Within HSE06 hybrid DFT, the LaYBC2 (100) surface in I4mm, #107 (slab thickness = 9.4 Å) is found to have a density of states within about 0.2 eV of the Fermi level of 0.340 states/eV per atom. the AgCu9 (010) surface in C2/m, #12 (slab thickness = 7.2 Å) was studied in r2SCAN meta-GGA (remark: doubtful), where its density of states within about 0.2 eV of the Fermi level equals 0.311 states/eV per atom.